Calculated properties

When SnHfS$_3$Se in Imm2 is calculated with TASK (remark: doubtful), the hole mass (harmonic mean over directions) is 0.483 m_e.
We ran DFT (r2SCAN) on the (010) surface plane of ordered Cd$_{0.8}$Zn$_{0.2}$S$_{0.8}$Se$_{0.2}$ in Imm2 (8.1-Å-thick slab) and found that its electron affinity is 4.10 eV.
We ran HISS on PdNi$_5$Co$_6$Fe$_4$ in P1 and found that its net magnetic moment is 1.76 μB/atom.
We ran optPBE-vdW on the (100) surface plane of Sc$_2$SbSe in Pnma (16.9-Å-thick slab) and found that its work function is 4.32 eV.
We ran HSEsol on Zn3Al2Te6 in R3 and found that its calculated band gap is 2.32 eV.
We ran HISS on an isolated sheet of CuC$_2$NH$_2$Br in P-1 (thickness of 2 layers) and found that its calculated smallest direct gap is 2.783 eV.
We ran DFT (r2SCAN) on a zirconium substitutional on erbium in ErRbO$_2$ in R-3m (site fraction 1/7) and found that its substitution energy is -5.12 eV.
We ran DFT (r2SCAN) on the (010) surface of In2Al3P4Sb in Cm (8.2 Å film) and found that its ionization energy is 5.60 eV.
When pyrochlore Lu2Ge2O7 in Fd-3m is calculated with hybrid DFT (HSE06), the onset of strong absorption (10 per μm) is 6.540 eV, the reflectance at 589 nm is 10.59 %, the refractive index at 589 nm is 1.965, the extinction coefficient at 589 nm is 0.000, the refractive index at 193 nm is 2.385 and the extinction coefficient at 193 nm is 0.124.
We ran HISS on the (100) surface of Cs4RuO4 in I4/m (8.5 Å film) (remark: not the ground state) and found that its calculated band gap is 2.23 eV.
When Ti$_4$PbCaBa$_2$O$_{12}$ in Fmm2 is calculated with hybrid DFT (HSE06), the mean electron effective mass is 0.79 m_e.
We ran DFT (r2SCAN) on Ni$_2$Mn in I4$_1$/amd and found that its lattice constant a is 3.546 Å, its lattice constant c is 21.96 Å, its density is 8.292 g/cm³, its mean distance to the nearest neighbour is 2.495 Å and its shortest distance between two atoms is 2.489 Å.